Simulation summary

According to r2SCAN with semicore states, a Ga atom (bonded to 4 O at 1.84 to 1.89 Å) in a-GaZnO (Ga:Zn = 1:1) (melt-quench model no. 5, without defects) (remark: such values missed their lab check; a learned potential made the glass) has a ⁷¹Ga quadrupole coupling constant (C_Q) of 38.6 MHz.